Formula, Space group, System, Theory, Adsorption energy of the undissociated H2S molecule with the r²SCAN meta-GGA [eV]
(001) Mn3Pd6Pb surface, "C2/m, no. 12", -, r2SCAN, -0.28
(112) MnPd2Zn surface, "I4/mmm, no. 139", -, r2SCAN, -0.49
(110) Pd5RhTe4 surface, "C2, no. 5", -, r2SCAN, -0.90
(100) Pd3AsP3Se2 surface, "Pbcn, no. 60", -, r2SCAN, -0.30
Pd6Si2As, P-62m, (11-21) surface, r2SCAN, -0.80